PtAgBi6 in R-3, neutral Pt-on-Ag antisite, 32-atom cell, from the pure elements | hybrid DFT (HSE06) (remark: doubtful: it includes the strain energy of another functional's geometry) | defect formation enthalpy ΔH_f -1.34 eV
In5Al2As7 in #119, substitutional Cd on the In site (Cd_In) (site 3 of 3), 1 in 10 | r2SCAN+D3(BJ) (remark: doubtful: it includes the strain energy of another functional's geometry) | ΔE_sub 1.13 eV
SrPtGe3 (100) in #107, 4.5 Å film | rVV10 | work function Φ 4.13 eV
scheelite-type CaMoO4 in I41/a, (001) surface, 11.3 Å film | LAK | electron affinity (EA) 3.95 eV